Calculated properties

## Hf4ZrCu [P4/mmm], (110) surface, 8.8 Å film
GGA-PBEsol results
work function: 4.03 eV

## In₆Co₄Ca(001) surface [I4̄2m, #121], 4.8-Å-thick slab
r²SCAN results
work function: 4.17 eV

## Mo₂TaCN₂(112̄0) surface [P6̄m2, #187], 4.3-Å-thick slab
r²SCAN results
work function: 4.17 eV

## RhNaSe₂(112̄0) surface [R3̄m, #166], 5.7-Å-thick slab
r²SCAN results
work function: 4.29 eV